monoclinic AgPb5Br12 (C2/m, no. 12) | r2SCAN+rVV10 | m_e*[010] 14 mₑ | electron m* (∥ a) 26 mₑ
triclinic C16H28N2O4 (P-1, no. 2) | r2SCAN+rVV10 | effective mass of electrons at an angle of 7° to the crystallographic b axis 20 mₑ | conduction-band effective mass at 10° from the a axis 46 mₑ
orthorhombic SrBi3CuS6 (Pmc21, no. 26) | DFT (r2SCAN) | electron m* (∥ a) 0.20 mₑ | m_e*[010] 1.1 mₑ | m_e*[001] 1.2 mₑ
rhombohedral NaLi2InBr6 (R3, no. 146) | r2SCAN+rVV10 | electron mass m* in the basal (ab) plane 0.70 mₑ | m_e*[001] 0.79 mₑ
orthorhombic BaSrNp2O6 (Cmmm, no. 65) | DFT (r2SCAN) | m_e*[010] 1.2 mₑ | m_e*[001] 2.6 mₑ | electron m* (∥ a) 7.5 mₑ
rhombohedral Na2ZrI6 (R-3, no. 148) | r2SCAN+rVV10 | electron mass m* in the basal (ab) plane 2.2 mₑ | m_e*[001] 11 mₑ
monoclinic Sr2CdO2Br2 (C2/m, no. 12) | DFT (r2SCAN) | electron effective mass along a direction 9° from [001] 0.38 mₑ | m_e*[010] 0.41 mₑ | conduction-band effective mass 9° off the bc-plane normal 0.42 mₑ
triclinic C6H8BaN6O8 (P-1, no. 2) | r2SCAN+rVV10 | [1−10]-direction electron mass 3.3 mₑ | m_e* at 10° from [110] 7.7 mₑ
GaCl2F (Pnna) | r2SCAN+rVV10 | m_e*[010] 0.51 mₑ | electron m* (∥ a) 0.56 mₑ | m_e*[001] 0.69 mₑ
rhombohedral lanthanum(III) oxide (R-3c, no. 167) | DFT (r2SCAN) | electron mass m* in the basal (ab) plane 0.88 mₑ | m_e*[001] 0.44 mₑ
Na2LiHgF6 (P1) | DFT (r2SCAN) | m_e* at 2° from [01−1] 7.3 mₑ
tetragonal TlLaTiO4 (P4/nmm, no. 129) | r2SCAN+rVV10 | electron mass m* in the basal (ab) plane 0.61 mₑ
monoclinic RbNaPaS3 (P21/m, no. 11) | r2SCAN+rVV10 | m_e*[010] 8.7 mₑ | m_e* at 2° from [10−1] 14 mₑ | m_e* at 11° from [101] 20 mₑ
monoclinic C18H16N2S2 (P21/c, no. 14) | r2SCAN+rVV10 | m_e*[010] 2.2 mₑ | conduction-band effective mass at 3° from the a axis 5.5 mₑ | electron effective mass in a direction tilted 3 degrees from the perpendicular to the ab plane 13 mₑ
orthorhombic K2LiInBi2 (Ibam, no. 72) | r2SCAN+rVV10 | electron m* (∥ a) 0.36 mₑ | m_e*[001] 0.88 mₑ | m_e*[010] 1.0 mₑ
ilmenite-type ZnMnO3 | r2SCAN+U | electron mass m* in the basal (ab) plane 2.8 mₑ | m_e*[001] 1.7 mₑ
monoclinic CsPbPuS3 (P21/m, no. 11) | r2SCAN+rVV10 | m_e*[010] 3.9 mₑ | m_e* at 18° from [10−1] 40 mₑ | m_e* at 6° from [101] 48 mₑ
triclinic barium hexafluorophosphate (P1, no. 1) | r2SCAN+rVV10 | conduction-band effective mass at 3° from the a axis 0.61 mₑ | electron effective mass m* along a direction tilted 8° from the reciprocal axis b* 0.72 mₑ | electron effective mass in a direction tilted 3 degrees from the perpendicular to the ab plane 0.97 mₑ
CsRb2InI4 (P2/m) | r2SCAN+rVV10 | m_e*[010] 0.35 mₑ | conduction-band effective mass 15° off the bc-plane normal 0.73 mₑ | electron effective mass along a direction 15° from [001] 2.0 mₑ
monoclinic C12H20F2GeN2O2 (C2/c, no. 15) | r2SCAN+rVV10 | m_e*[010] 2.4 mₑ | conduction-band effective mass at 5° from the a axis 5.1 mₑ | electron effective mass in a direction tilted 5 degrees from the perpendicular to the ab plane 10 mₑ
orthorhombic BaSn2O3 (Cmcm, no. 63) | DFT (r2SCAN) | electron m* (∥ a) 0.13 mₑ | m_e*[010] 0.36 mₑ | m_e*[001] 1.1 mₑ
tetragonal LaGdCu2O2Te2 (P4mm, no. 99) | DFT (r2SCAN) | electron mass m* in the basal (ab) plane 5.5 mₑ | m_e*[001] 1.7 mₑ
tetragonal GdTbCu2O2Te2 (P4mm, no. 99) | DFT (r2SCAN) | electron mass m* in the basal (ab) plane 4.2 mₑ | m_e*[001] 1.3 mₑ
orthorhombic Nb2Pt3S8 (Pbam, no. 55) | DFT (r2SCAN) | m_e*[001] 0.22 mₑ | m_e*[010] 3.2 mₑ | electron m* (∥ a) 5.5 mₑ
orthorhombic Li2SiSeS2 (Cmc21, no. 36) | DFT (r2SCAN) | m_e*[001] 0.50 mₑ | electron m* (∥ a) 0.73 mₑ | m_e*[010] 0.95 mₑ
double perovskite Sr2CrSbO6 (C2/m, no. 12) | r2SCAN+U | conduction-band effective mass 9° off the bc-plane normal 0.68 mₑ | m_e*[010] 0.74 mₑ | electron effective mass along a direction 9° from [001] 0.76 mₑ
triclinic FrKH4 (P1, no. 1) | DFT (r2SCAN) | conduction-band effective mass at 7° from the a axis 0.64 mₑ | effective mass of electrons at an angle of 18° to the crystallographic b axis 1.5 mₑ | electron effective mass in a direction tilted 17 degrees from the perpendicular to the ab plane 2.9 mₑ
monoclinic RaLuAgS3 (C2/m, no. 12) | DFT (r2SCAN) | m_e*[010] 0.33 mₑ | electron effective mass along a direction 2° from [001] 0.41 mₑ | conduction-band effective mass 2° off the bc-plane normal 1.1 mₑ
monoclinic C7H11ClN2OS (C2, no. 5) | r2SCAN+rVV10 | conduction-band effective mass along the bc-plane normal 13 mₑ | m_e*[010] 20 mₑ | m_e*[001] 47 mₑ
monoclinic titanium pyroarsenate (C2/c, no. 15) | DFT (r2SCAN) | electron effective mass along a direction 10° from [001] 1.0 mₑ | conduction-band effective mass 10° off the bc-plane normal 2.2 mₑ | m_e*[010] 2.7 mₑ
KFe3F9 (Amm2) | r2SCAN+U | electron m* (∥ a) 38 mₑ | m_e*[001] 39 mₑ
rhombohedral Rb2PbPu3O12 (R-3m, no. 166) | DFT (r2SCAN) | electron mass m* in the basal (ab) plane 7.0 mₑ